With r2SCAN+D3(BJ), we obtain for NbW3S4Se4 (Pm) (+1.5% strain along [010], no Poisson relaxation) a N(E) within ~0.4 eV of EF of 0.227 states/eV per atom, an E(ε) − E(0) of 2.644 meV/atom and a longitudinal stress in uniaxial tension (+) or compression (−) of 2.962 GPa.
With PBEsol, we obtain for Ti4GeSi7 (C2) (+1% uniaxial strain parallel to [001]) (remark: doubtful: the average over energy may be far from the value at the Fermi level itself, and can even change the other way) a N(E) within ~0.4 eV of EF of 0.359 states/eV per atom.
With PBE, we obtain for Co3NiSi8 (C2/m) a N(E) within ~0.4 eV of EF of 0.281 states/eV per atom.
Calculations on LuCu6Al6 (Immm) with PBE yield a N(E) within ~0.4 eV of EF of 0.279 states/eV per atom.